Relaxed structures from a DFT study of N on P's site at the B core of the 30° Shockley partial in BP (F-43m)

They can include metastable forms and reference structures, such as a clean host or a free molecule. Learned potentials proposed many of the starting structures, and made any amorphous part.

The defect in the dipole's cell (B288NP287), relaxed in r2SCAN:
576
Lattice="17.1489 -15.7539 0.7958 16.2748 15.7539 -0.6512 0 0 12.8304" pbc="T T T"
P 10.002 7.546 -0.245
B 11.876 8.192 -0.156
B 22.995 8.187 -0.197
P 13.771 4.909 -0.102
P 19.338 4.906 -0.081
B 15.626 5.56 -0.081
B 21.175 5.567 -0.123
P 15.608 7.524 -0.094
P 21.157 7.521 -0.135
B 17.462 8.174 -0.09
P 17.467 10.137 -0.069
P 11.891 10.168 -0.137
B 13.767 10.807 -0.077
B 19.318 10.787 -0.087
P 17.548 2.287 -0.011
B 13.819 2.944 -0.048
B 19.382 2.945 -0.035
P 13.811 12.774 -0.015
P 19.341 12.751 -0.036
B 15.686 13.429 0.01
P 10.335 -0.367 0.145
P 15.795 -0.334 0.086
B 12.128 0.315 0.075
B 17.626 0.323 0.07
B 10.367 -2.344 0.242
B 21.465 -2.279 0.217
B 23.338 0.29 0.219
P 23.419 -5.533 0.364
B 8.579 -5.028 0.377
P 8.58 -3.116 0.373
P 25.274 -2.789 0.42
P 6.72 -5.631 0.468
B 25.271 -4.822 0.469
B 4.905 -2.349 0.572
B 27.206 -2.254 0.72
P 4.955 -0.353 0.704
B 3.172 0.332 0.786
P 32.956 -0.338 0.925
B 31.138 0.333 0.967
P 3.361 2.311 0.957
B 5.262 2.954 1.031
P 27.28 -0.294 1.076
P 5.304 4.926 1.101
B 27.572 2.984 1.228
P 27.603 4.942 1.255
B 7.186 5.557 1.256
B 9.066 8.224 1.323
P 9.144 2.242 1.43
P 25.722 2.343 1.407
P 10.961 4.905 1.424
B 23.935 5.607 1.373
P 23.924 7.546 1.38
B 11.002 2.932 1.49
B 22.146 2.969 1.51
P 16.561 4.905 1.533
P 22.107 4.924 1.468
B 12.825 5.563 1.482
B 18.407 5.557 1.522
P 12.812 7.534 1.465
P 18.387 7.517 1.51
B 14.677 8.181 1.505
B 20.233 8.169 1.481
P 14.688 10.149 1.527
P 20.232 10.125 1.498
B 16.55 10.799 1.544
P 7.673 -0.542 1.598
B 20.405 0.326 1.646
P 14.765 2.287 1.582
P 20.323 2.292 1.568
B 16.609 2.942 1.58
P 16.588 12.765 1.601
B 18.445 13.423 1.594
B 16.82 -12.771 1.745
P 13.028 -0.342 1.713
P 18.577 -0.332 1.675
N 24.064 -0.27 1.707
B 9.384 0.292 1.715
B 14.859 0.323 1.682
P 14.962 -13.436 1.752
P 16.866 -10.806 1.805
B 18.729 -10.149 1.823
P 18.748 -8.179 1.848
B 15.031 -7.535 1.842
P 15.019 -5.573 1.832
B 16.864 -4.915 1.822
P 11.289 -2.98 1.848
P 16.823 -2.952 1.777
B 13.113 -2.306 1.789
B 18.665 -2.295 1.774
B 13.174 -10.154 1.852
P 13.184 -8.194 1.87
B 20.615 -7.52 1.889
P 20.613 -5.541 1.873
B 11.32 -4.94 1.886
B 22.486 -4.86 1.931
P 22.442 -2.865 1.858
B 24.243 -1.955 1.87
P 24.352 -8.203 2.03
B 9.498 -7.566 1.967
P 9.491 -5.624 1.974
B 7.649 -2.438 1.964
B 25.52 0.422 1.982
P 26.227 -5.533 2.096
B 5.799 -4.984 2.095
P 5.81 -3.039 2.127
B 28.112 -4.916 2.251
P 28.146 -2.945 2.316
B 6.026 0.296 2.278
B 30.046 -2.312 2.389
P 2.262 -0.343 2.372
B 0.443 0.331 2.416
P 30.206 -0.331 2.544
B 28.412 0.34 2.612
P 6.212 2.261 2.627
P 28.501 2.325 2.774
B 8.13 2.87 2.941
P 8.131 4.875 2.904
B 26.696 5.611 2.88
B 23.213 0.264 3.03
B 24.839 3.111 2.967
P 24.841 5.009 2.968
B 10.004 5.554 2.992
P 10.002 7.547 2.96
B 23.002 8.178 3.011
P 11.961 2.277 3.142
P 23.082 2.293 3.08
P 13.768 4.907 3.107
P 19.343 4.904 3.125
B 15.624 5.559 3.127
B 21.182 5.564 3.082
P 15.608 7.524 3.113
P 21.16 7.519 3.073
B 11.875 8.193 3.053
B 17.463 8.175 3.117
P 17.47 10.139 3.137
P 11.888 10.171 3.072
B 13.763 10.81 3.132
B 19.323 10.791 3.119
P 21.354 -0.325 3.242
P 17.554 2.287 3.194
B 13.814 2.941 3.162
B 19.39 2.943 3.168
P 13.803 12.778 3.195
P 19.357 12.756 3.168
B 15.676 13.43 3.22
P 17.722 -13.438 3.337
P 15.812 -0.333 3.292
B 12.069 0.315 3.305
B 17.645 0.323 3.271
B 14.064 -12.766 3.381
B 19.597 -12.774 3.363
P 14.096 -10.806 3.435
P 19.649 -10.808 3.427
B 15.946 -10.15 3.418
P 15.959 -8.187 3.441
B 17.813 -7.531 3.447
P 17.802 -5.567 3.435
B 14.09 -4.92 3.436
P 14.051 -2.959 3.394
P 19.613 -2.948 3.403
B 15.885 -2.297 3.369
B 21.454 -2.278 3.421
P 10.234 -0.373 3.375
B 21.524 -10.16 3.488
P 10.427 -8.205 3.545
P 21.547 -8.182 3.508
B 12.264 -7.54 3.486
P 12.253 -5.585 3.478
B 19.655 -4.91 3.456
B 10.352 -2.33 3.454
B 23.417 -7.525 3.598
P 23.425 -5.531 3.565
B 8.554 -4.964 3.591
B 25.287 -4.832 3.638
P 8.54 -3.002 3.589
P 25.301 -2.807 3.589
P 6.718 -5.627 3.677
B 4.937 -2.352 3.777
B 25.751 0.5 3.848
B 27.233 -2.255 3.918
P 5.075 -0.372 3.885
B 3.244 0.322 3.964
P 32.928 -0.336 4.148
P 27.45 -0.293 4.174
B 31.101 0.335 4.192
P 3.373 2.304 4.155
B 5.269 2.945 4.228
P 5.308 4.922 4.303
B 27.603 3.02 4.403
P 25.78 2.371 4.464
P 27.618 4.96 4.454
B 7.189 5.556 4.46
B 9.065 8.227 4.527
P 9.118 2.233 4.647
P 10.956 4.9 4.633
B 23.937 5.601 4.604
P 23.924 7.542 4.603
P 24.171 -0.293 4.744
B 10.99 2.923 4.699
B 22.154 2.931 4.708
P 16.563 4.904 4.739
P 22.115 4.903 4.672
B 12.822 5.559 4.69
B 18.409 5.556 4.728
P 12.812 7.531 4.671
P 18.387 7.516 4.716
B 14.677 8.18 4.712
B 20.232 8.167 4.688
P 14.689 10.148 4.733
P 20.229 10.121 4.707
P 14.769 2.287 4.787
P 20.325 2.288 4.777
B 16.612 2.942 4.785
B 16.552 10.798 4.75
P 16.592 12.765 4.804
B 18.451 13.422 4.795
P 13.046 -0.341 4.902
P 18.591 -0.332 4.887
B 14.87 0.323 4.877
B 20.432 0.33 4.856
P 14.953 -13.435 4.964
B 16.814 -12.772 4.957
P 16.862 -10.807 5.013
B 18.724 -10.152 5.031
P 15.021 -5.571 5.041
B 16.866 -4.913 5.03
P 11.293 -2.981 5.048
P 16.824 -2.95 4.986
B 13.117 -2.306 4.991
B 18.668 -2.294 4.984
B 9.276 0.281 4.985
B 13.184 -10.142 5.056
P 13.19 -8.188 5.077
P 18.744 -8.184 5.055
B 15.034 -7.531 5.05
B 20.608 -7.53 5.096
P 20.605 -5.558 5.079
B 11.322 -4.941 5.087
B 22.467 -4.892 5.135
P 22.444 -2.919 5.067
B 24.311 -2.228 5.122
P 24.352 -8.202 5.235
B 9.498 -7.569 5.163
P 9.493 -5.627 5.162
P 26.225 -5.526 5.3
B 5.794 -4.989 5.307
B 7.623 -2.431 5.262
P 5.797 -3.047 5.353
B 28.109 -4.91 5.462
P 28.142 -2.934 5.534
B 30.036 -2.306 5.606
P 2.289 -0.344 5.556
B 0.468 0.331 5.602
B 5.911 0.314 5.551
P 7.613 -0.538 5.664
P 30.143 -0.322 5.786
P 6.187 2.273 5.849
B 28.296 0.365 5.863
P 28.461 2.338 5.986
P 8.126 4.878 6.113
B 26.703 5.602 6.087
B 8.12 2.88 6.152
B 24.902 2.949 6.174
P 24.874 4.925 6.173
B 10.002 5.555 6.199
P 10.002 7.547 6.167
B 22.997 8.183 6.217
P 11.971 2.279 6.346
P 23.084 2.302 6.315
P 13.771 4.909 6.314
P 19.341 4.902 6.331
B 15.627 5.559 6.334
B 21.181 5.554 6.285
P 15.608 7.524 6.321
P 21.16 7.513 6.277
B 11.876 8.191 6.259
B 17.463 8.173 6.325
P 17.466 10.137 6.346
P 11.891 10.168 6.277
B 13.767 10.808 6.337
B 19.318 10.787 6.328
B 23.22 0.352 6.395
P 17.552 2.285 6.401
B 13.82 2.944 6.368
B 19.388 2.942 6.375
P 13.813 12.775 6.399
P 19.34 12.751 6.379
B 15.686 13.43 6.424
P 17.73 -13.438 6.539
P 15.804 -0.334 6.499
P 21.382 -0.321 6.472
B 12.13 0.315 6.491
B 17.641 0.323 6.478
B 14.046 -12.769 6.593
B 19.603 -12.778 6.565
P 14.091 -10.806 6.644
P 19.651 -10.811 6.632
B 15.944 -10.151 6.627
P 15.959 -8.187 6.649
P 17.804 -5.566 6.643
B 14.087 -4.919 6.644
P 14.048 -2.957 6.602
P 19.621 -2.945 6.609
B 15.883 -2.297 6.577
B 21.473 -2.282 6.628
P 10.336 -0.367 6.561
B 21.525 -10.167 6.693
P 21.545 -8.189 6.715
B 12.263 -7.54 6.694
B 17.813 -7.531 6.655
P 12.249 -5.584 6.686
B 19.658 -4.911 6.663
B 10.368 -2.344 6.657
P 10.421 -8.203 6.754
B 23.415 -7.534 6.807
P 23.419 -5.545 6.776
B 8.579 -5.029 6.792
P 8.58 -3.117 6.788
P 25.293 -2.859 6.826
P 6.72 -5.633 6.882
B 25.289 -4.859 6.866
B 4.904 -2.349 6.987
B 27.21 -2.252 7.143
P 4.954 -0.353 7.118
B 3.17 0.332 7.2
P 32.959 -0.337 7.336
B 31.142 0.336 7.378
P 3.36 2.31 7.372
B 5.261 2.953 7.446
P 27.362 -0.283 7.501
P 5.303 4.924 7.516
B 27.597 3.022 7.643
P 27.618 4.963 7.672
B 7.186 5.555 7.671
B 9.068 8.217 7.739
P 9.144 2.243 7.846
P 25.768 2.389 7.829
P 10.96 4.907 7.84
B 23.937 5.601 7.788
P 23.925 7.542 7.794
B 11.002 2.933 7.905
B 22.148 2.957 7.925
P 16.564 4.903 7.947
P 22.11 4.916 7.883
B 12.825 5.563 7.898
B 18.411 5.555 7.937
P 12.812 7.534 7.88
P 18.389 7.515 7.924
B 14.677 8.181 7.92
B 20.236 8.163 7.895
P 14.687 10.149 7.942
P 20.233 10.121 7.912
P 7.673 -0.542 8.013
P 14.768 2.286 7.997
P 20.324 2.292 7.984
B 16.613 2.94 7.995
B 16.55 10.799 7.959
P 16.589 12.766 8.016
B 18.446 13.423 8.009
P 13.033 -0.342 8.128
P 18.587 -0.331 8.093
P 24.079 -0.279 8.102
B 9.384 0.292 8.131
B 14.867 0.323 8.097
B 20.418 0.33 8.066
P 14.963 -13.434 8.166
B 16.82 -12.772 8.16
P 16.865 -10.807 8.219
B 18.726 -10.154 8.238
P 15.021 -5.57 8.247
B 16.867 -4.913 8.238
P 16.826 -2.95 8.192
B 13.115 -2.306 8.204
B 18.671 -2.294 8.19
B 13.184 -10.141 8.268
P 13.19 -8.187 8.286
P 18.744 -8.186 8.262
B 15.035 -7.53 8.258
B 20.607 -7.534 8.304
P 20.602 -5.562 8.288
B 11.321 -4.94 8.301
B 22.462 -4.899 8.346
P 11.29 -2.98 8.263
P 22.433 -2.927 8.282
B 24.285 -2.233 8.344
P 24.352 -8.206 8.445
B 9.498 -7.567 8.383
P 9.491 -5.624 8.389
B 7.649 -2.439 8.379
B 25.764 0.531 8.412
P 26.231 -5.546 8.513
B 5.8 -4.986 8.509
P 5.81 -3.04 8.541
B 28.115 -4.92 8.666
P 28.154 -2.948 8.732
B 6.025 0.296 8.693
B 30.055 -2.313 8.807
P 2.261 -0.343 8.787
B 0.443 0.331 8.832
P 30.242 -0.334 8.969
B 28.465 0.338 9.044
P 6.212 2.261 9.043
P 28.511 2.331 9.191
P 8.131 4.875 9.32
B 26.699 5.614 9.298
B 8.13 2.871 9.357
B 24.841 3.112 9.397
P 24.842 5.011 9.389
B 10.003 5.556 9.41
P 10.001 7.55 9.381
B 23.003 8.176 9.426
P 23.063 2.327 9.541
P 13.769 4.907 9.521
P 19.344 4.902 9.542
B 15.625 5.559 9.541
B 21.185 5.556 9.502
P 15.608 7.524 9.528
P 21.162 7.515 9.49
B 11.875 8.193 9.469
B 17.463 8.174 9.532
P 11.889 10.169 9.489
B 13.764 10.808 9.549
B 19.324 10.789 9.533
P 11.962 2.278 9.556
P 17.557 2.286 9.612
B 13.815 2.941 9.577
B 19.393 2.941 9.588
P 17.47 10.139 9.552
P 13.807 12.776 9.613
P 19.357 12.755 9.583
B 15.679 13.43 9.638
P 15.819 -0.332 9.71
P 21.321 -0.316 9.713
B 12.07 0.315 9.719
B 17.657 0.324 9.694
B 23.108 0.357 9.681
P 17.722 -13.438 9.753
B 14.071 -12.762 9.799
B 19.596 -12.776 9.778
P 19.648 -10.809 9.843
B 15.949 -10.148 9.834
P 14.053 -2.958 9.809
P 19.617 -2.947 9.82
B 15.888 -2.296 9.785
B 21.464 -2.279 9.844
P 10.234 -0.373 9.79
P 14.1 -10.802 9.852
B 21.522 -10.164 9.904
P 15.961 -8.185 9.857
P 21.544 -8.187 9.924
B 12.266 -7.537 9.902
B 17.813 -7.531 9.862
P 12.254 -5.584 9.893
P 17.802 -5.566 9.851
B 14.091 -4.919 9.852
B 19.656 -4.912 9.872
B 10.352 -2.33 9.869
P 10.427 -8.203 9.962
B 23.415 -7.533 10.016
P 23.42 -5.545 9.985
B 8.554 -4.964 10.006
P 8.54 -3.002 10.004
P 25.306 -2.868 10.024
P 6.718 -5.628 10.091
B 25.293 -4.862 10.07
B 4.937 -2.352 10.192
B 27.235 -2.265 10.329
P 5.075 -0.372 10.3
B 25.805 0.526 10.302
B 3.244 0.322 10.38
P 27.483 -0.299 10.596
P 32.936 -0.337 10.57
B 31.114 0.333 10.618
P 3.373 2.304 10.571
B 5.269 2.945 10.643
P 5.308 4.922 10.72
B 27.613 3.026 10.823
P 25.793 2.388 10.896
P 27.624 4.965 10.872
B 7.189 5.556 10.877
P 10.956 4.9 11.049
B 23.935 5.606 11.023
P 23.924 7.546 11.019
B 9.063 8.23 10.954
P 9.118 2.233 11.062
B 10.99 2.923 11.114
P 22.112 4.91 11.109
B 12.822 5.559 11.105
B 18.408 5.557 11.143
P 12.812 7.531 11.087
P 18.387 7.516 11.131
B 14.677 8.179 11.127
B 20.232 8.167 11.103
P 14.69 10.147 11.149
P 20.229 10.122 11.121
P 14.769 2.287 11.202
P 20.324 2.29 11.206
B 16.611 2.942 11.201
B 22.15 2.939 11.16
P 16.563 4.904 11.154
B 16.552 10.798 11.166
P 16.593 12.764 11.221
B 18.452 13.422 11.211
P 13.045 -0.341 11.316
P 18.59 -0.331 11.328
P 24.214 -0.271 11.265
B 14.87 0.323 11.292
B 20.43 0.332 11.313
P 14.956 -13.436 11.383
B 16.816 -12.772 11.374
P 16.863 -10.807 11.43
B 18.725 -10.151 11.448
B 16.866 -4.913 11.447
P 16.824 -2.95 11.402
B 13.117 -2.306 11.405
B 18.667 -2.294 11.402
B 9.276 0.281 11.4
B 13.187 -10.139 11.473
P 13.191 -8.186 11.494
P 18.744 -8.184 11.471
B 15.035 -7.529 11.466
B 20.608 -7.529 11.513
P 15.021 -5.57 11.457
P 20.605 -5.557 11.495
B 11.322 -4.941 11.503
P 11.293 -2.981 11.463
P 22.445 -2.916 11.488
B 24.315 -2.223 11.532
B 9.498 -7.568 11.58
P 9.493 -5.626 11.577
B 22.468 -4.89 11.553
P 24.352 -8.203 11.654
P 26.221 -5.52 11.733
B 5.794 -4.989 11.721
B 7.623 -2.431 11.677
P 5.797 -3.047 11.767
B 28.108 -4.912 11.879
P 28.142 -2.939 11.948
B 30.037 -2.309 12.023
P 2.291 -0.344 11.974
B 0.472 0.331 12.023
B 5.911 0.313 11.966
P 7.613 -0.538 12.079
P 30.144 -0.327 12.211
B 28.291 0.349 12.288
P 6.188 2.273 12.264
P 28.459 2.324 12.404
P 8.127 4.878 12.53
B 26.702 5.602 12.503
B 8.12 2.879 12.568
B 24.899 2.966 12.595
P 24.871 4.933 12.59
B 10.002 5.554 12.616
P 11.971 2.279 12.76
P 23.103 2.279 12.775
P 21.427 -0.327 12.934
P 17.732 -13.438 12.956
B 14.044 -12.773 13.01
B 19.604 -12.777 12.981
P 19.652 -10.809 13.048
B 15.943 -10.152 13.043
P 14.046 -2.958 13.018
P 19.617 -2.943 13.024
B 15.88 -2.297 12.993
P 14.089 -10.809 13.06
B 21.526 -10.164 13.11
P 15.959 -8.188 13.065
P 21.547 -8.184 13.131
B 12.262 -7.541 13.11
B 17.813 -7.53 13.07
P 12.248 -5.584 13.102
P 17.804 -5.566 13.059
B 14.086 -4.92 13.06
B 19.659 -4.907 13.079
P 10.422 -8.203 13.17
B 23.416 -7.527 13.225
